{"compound": "MnFeCo2Ni6", "space_group": "Pm, no. 6", "method": "SevenNet-l3i5 (machine-learned potential)", "V/N [A^3/atom]": 10.6}